tetragonal Na2Mn2PAs [#99], no spin by revPBE (remark: doubtful: it includes the strain energy of another functional's geometry) -> energy relative to the ferromagnetic start 207.2 meV per Mn atom
BaSrMn2O6 [P-6m2], no spin by SCAN (remark: doubtful: it includes the strain energy of another functional's geometry) -> energy relative to the ferromagnetic start 1600 meV per Mn atom
BaMnF4 [Cmc21], no spin by LAK (remark: doubtful: it includes the strain energy of another functional's geometry) -> energy relative to the ferromagnetic start 3681 meV per Mn atom
tetragonal cesium rubidium manganese chloride CsRbMnCl4 [#107], no spin by DFT-PBEsol (remark: doubtful: it includes the strain energy of another functional's geometry) -> energy relative to the ferromagnetic start 2406 meV per Mn atom
cubic manganese zinc carbide Mn3ZnC [#221], spins alternating (111) planes by RPBE (remark: doubtful: it includes the strain energy of another functional's geometry) -> energy relative to the ferromagnetic start 81.32 meV per Mn atom
rhombohedral potassium sodium manganese chloride K3NaMnCl6 [#167], spins alternating (0001) planes by DFT-r2SCAN (remark: doubtful: it includes the strain energy of another functional's geometry) -> energy relative to the ferromagnetic start -0.21 meV per Mn atom
MnS2 [Pa-3], no spin by DFT-r2SCAN (remark: doubtful: it includes the strain energy of another functional's geometry) -> energy relative to the ferromagnetic start 587.3 meV per Mn atom
hexagonal indium manganese oxide InMnO3 [#194], no spin by DFT-PBE (remark: doubtful: it includes the strain energy of another functional's geometry) -> energy relative to the ferromagnetic start 1473 meV per Mn atom
trigonal mercury manganese telluride HgMn3Te4 [#164], spins alternating (10-10) planes by DFT (LDA) (remark: doubtful: it includes the strain energy of another functional's geometry) -> energy relative to the ferromagnetic start 26.65 meV per Mn atom
orthorhombic Mn-Ga-Al compound Mn2GaAl [#47], spins alternating (010) planes by DFT (LDA) (remark: doubtful: it includes the strain energy of another functional's geometry) -> energy relative to the ferromagnetic start 12.95 meV per Mn atom
CaMnN2 [P63/mmc], spins alternating (10-10) planes by rSCAN (remark: doubtful: it includes the strain energy of another functional's geometry) -> energy relative to the ferromagnetic start 7.70 meV per Mn atom
C14 ZrMn2 [#194], no spin by DFT (LDA) (remark: doubtful: it includes the strain energy of another functional's geometry) -> energy relative to the ferromagnetic start -3.96 meV per Mn atom